With HSE06-D3(BJ)//r2SCAN+rVV10, we obtain for the reaction O-Zr(MeCp)2(OMe)* + NH3 → O-Zr(MeCp)2(NH2)* + MeOH (co-reactant's ligand exchange; following O-H* + Zr(MeCp)2Me(OMe) → O-Zr(MeCp)2(OMe)* + CH4; the grafted Zr is bonded to one O of the surface) on SiO₂(101) (α-cristobalite, 4.9 single silanols/nm²) (1.63 nm² supercell) a computed energy gap of the unreacted thin slab including surface states of 4.61 eV, a top of the slab's occupied states referenced to vacuum before the step of -5.89 eV, an E_LUMO of the slab vs. vacuum (before the step) of -1.28 eV, a computed post-reaction bandgap of the thin slab with surface states included and any volatile product desorbed of 5.00 eV, a position of the slab's highest filled level on the vacuum scale following the reaction and release of any volatile product of -6.00 eV and a slab ε_LUMO referenced to the vacuum level (after the step, any evolved gas removed) of -1.00 eV.